| Compound | Case | Functional | Remark | Segregation energy from its most stable site in bulk Mo (negative if bound) (most stable site) [eV] |
|---|---|---|---|---|
| F-decorated Σ3 (111)[1-10] STGB of BCC Mo | 1.45 solute atoms per nm² | DFT (r2SCAN) | this method missed its lab check | -2.43 |